First-principles data

Q: What does r2SCAN+D4 give for LiIO3 (space group P63)?
A: The V_zz(I) is -55.01 10²¹ V/m², the iodine quadrupole asymmetry parameter is 0.00 and the highest ν_NQR(¹²⁷I) is 274.5 MHz.

Q: What does r2SCAN meta-GGA give for YPb2 (space group Cmcm)?
A: The formation energy per atom is -0.5 eV per atom.
When YPb2 (phase not stated) is measured, the formation enthalpy is -0.3859 eV/atom (direct isoperibol calorimetry).

Task: estimate the r2SCAN meta-GGA result for CaRhH (space group P4/mmm).
Answer: formation energy per atom -0.5 eV per atom

Q: What does r2SCAN+rVV10 give for K3AgCl4 (space group R3m) (remark: without LO-TO splitting)?
A: The highest phonon wavenumber at q = 0 (without LO–TO splitting) is 199 cm^-1.